Simulation summary

With HSE06 hybrid DFT, we obtain for HfWTi2C4 [Pmmm] a mean atomic volume of 10.6 Å3/atom.
Calculations on Cs2SeCl4Br2 [I4/mmm] with HISS yield a minimum optical phonon frequency ω_min at the Γ point (imaginary modes negative) of 34.94 cm-1.
With PET-OMat-S (machine-learned potential), we obtain for HfRhCuSi2 [I-4m2, No. 119] an elastic modulus C44 of 75.16 GPa, a Poisson's ratio (Hill) of 0.339, a longitudinal wave velocity of the polycrystalline aggregate of 5.271 km/s, a v_t (polycrystal) of 2.600 km/s and a Debye temperature from elastic constants of 354.6 K.
With MS-B86bl, we obtain for Ga3Pt2 [P-3m1, No. 164] an electronic DOS in a window of about ±0.2 eV centered on the Fermi energy of 0.238 states/eV per atom.
With PET-OMAD-S (machine-learned potential), we obtain for BaBi [P-6m2, No. 187] a minimum optical phonon frequency ω_min at the Γ point (imaginary modes negative) of 52.86 cm-1.
Calculations on In3B2NAs4 [R3m, No. 160] with HISS yield a computed bandgap of 0.00 eV.
With MACE-MPA-0+D3(BJ) (machine-learned potential), we obtain for ordered GaTe0.25Se0.5S0.25 [Pm, No. 6] a ΔE_f of -0.55 eV atom⁻¹.
Calculations on ordered Hf0.25Zr0.5Ti0.25N [Cmmm, No. 65] with HSE06 hybrid DFT yield a computed bandgap of 0.00 eV.
With HSE06 hybrid DFT, we obtain for tetragonal copper tetraiodomercurate (-3% [001] uniaxial strain) a minimum optical phonon frequency ω_min at the Γ point (imaginary modes negative) of 39.19 cm-1.
With DD-RSH-CAM, we obtain for InAlO3 [R3c] (on the lattice of BiAlO3) a computed minimum direct band gap of 4.519 eV.
With vdW-DF2, we obtain for Mg2AsCl [P4/mmm, No. 123] a bulk modulus B of 40 GPa.
Calculations on ordered CdS0.6Te0.4 [I-4m2, No. 119] with PET-MAD-S 1.6 (machine-learned potential) yield a minimum optical phonon frequency ω_min at the Γ point (imaginary modes negative) of 30.03 cm-1, a Tr(κ_L)/3 at room temperature of 3.587 W/(m·K), a lattice contribution to the thermal conductivity normal to the c axis at room temperature of 4.134 W/(m·K) and an average lattice thermal conductivity of the isotopically pure crystal at room temperature of 3.646 W/(m·K).
Calculations on BaCu2Ni [R3m, No. 160] (with the lattice vectors of BaIr2Ni) with DFT (PBEsol) yield a basal-plane resistivity scaling figure of merit (ρ_0λ) of 10.77 10⁻¹⁶ Ω m² and a (ρλ)_c of 35.02 10⁻¹⁶ Ω m².
Calculations on Ba2CaTe3 [P-3m1, No. 164] with DD-RSH-CAM yield a computed bandgap of 2.57 eV.
With r2SCAN meta-GGA, we obtain for Ru4NiAl5 [P4/mmm] a ΔE_f of -0.73 eV atom⁻¹.
With HSE06 hybrid DFT, we obtain for rhombohedral BaBiO3 [R-3] (+0.8% uniaxial strain along [0001]) a computed bandgap of 0.99 eV.
Calculations on Ru2GeO [R3m, No. 160] with HSE06 hybrid DFT yield a mean atomic volume of 13.1 Å3/atom.
With BLYP, we obtain for La2Ru3Pt [R-3m, No. 166] a computed bandgap of 0.00 eV.
Calculations on ordered IrPTe0.25S0.75 [R3, No. 146] with DFT-LDA yield a m_h* (harmonic average over directions) of 0.607 m_0 and an alloy formation enthalpy from the P213 parent compounds IrPTe and IrPS of 74.52 meV/atom.
With DFT-LDA, we obtain for MoPt2-type CrNi2 [Immm] an electronic DOS in a window of about ±0.2 eV centered on the Fermi energy of 0.953 states/eV per atom and an average electron speed at the Fermi level of 2.810 10⁵ m/s.
With DFT (PBEsol), we obtain for TaAu3 [P-6m2] a basal-plane resistivity scaling figure of merit (ρ_0λ) of 10.21 10⁻¹⁶ Ω m², a (ρλ)_c of 14.18 10⁻¹⁶ Ω m² and an E − E(P4/mmm) of 63.75 meV/atom.
With DFT (PBEsol), we obtain for Tl2SnSTe2 [P3m1, No. 156] a minimum optical phonon frequency ω_min at the Γ point (imaginary modes negative) of 41.42 cm-1.
With PET-MAD-S 1.6+D3(BJ) (machine-learned potential), we obtain for ordered AlP0.5As0.375Sb0.125 [P3m1, No. 156] a ΔE_f of -0.57 eV atom⁻¹.
Calculations on bismuth indate (BiInO3) [Pmc21, No. 26] with DFT (PBEsol) yield a ΔE_f of -1.38 eV atom⁻¹.
With DFT (PBEsol), we obtain for ordered Hf1.5Ti0.5CN [Pmm2, No. 25] a minimum optical phonon frequency ω_min at the Γ point (imaginary modes negative) of 130.5 cm-1, a λ of 0.353 and a conduction-electron mean free path at room temperature of 9.971 nm.
With DFT (PBEsol), we obtain for ordered AlAs0.4P0.6 [R3m, No. 160] ((0001) plane strained biaxially by -1.5%) (remark: without LO-TO splitting) a highest optical phonon frequency at Γ of 460 cm-1.
With r2SCAN meta-GGA, we obtain for AgZnAsSe4 [I-4] (remark: without LO-TO splitting) a highest optical phonon frequency at Γ of 279 cm-1.
Calculations on NbRhPtCu [I-4m2, No. 119] with WC yield an electronic DOS in a window of about ±0.2 eV centered on the Fermi energy of 0.426 states/eV per atom and an average electron speed at the Fermi level of 5.563 10⁵ m/s.
Calculations on phase III nitrate of potash ((10-10) plane strained biaxially by +0.5%) with HSE06@PBE yield a computed minimum direct band gap of 5.160 eV.
Calculations on ordered Cd0.2Zn0.8S0.6Te0.4 [R3m, No. 160] ((11-20) plane strained biaxially by -1.5%) with r2SCAN meta-GGA (remark: without LO-TO splitting) yield a highest optical phonon frequency at Γ of 339 cm-1.
Calculations on Sr2CaRuO6 [I4/m] with PBEsol+DMFT yield a largest lasting magnetic moment of any d shell in the paramagnetic regime of 1.448 μB and an instantaneous d-shell moment (maximum over sites) of 2.103 μB.
With GFN1-xTB (tight binding), we obtain for TiSi4C5 [I-4, No. 82] ((001) plane strained biaxially by +3.6%) a mean atomic volume of 11.7 Å3/atom.